DFT results

With r²SCAN, we obtain for a boron-for-carbon substitution next to a chlorine-for-carbon substitution in 4H-silicon carbide (4H polytype, charge 0, on the C site with 4 Si at 1.88 to 1.90 Å and the C site with 4 Si at 1.89 Å, atom: Si with 2 C at 1.83 to 1.84 Å, 1 B at 1.85 Å and 1 Cl at 2.30 Å, 1.9 Å from the defect) a Bader charge of Si (ground state) of 2.48 e and a change in the Bader charge of Si (from the perfect crystal) of -0.25 e.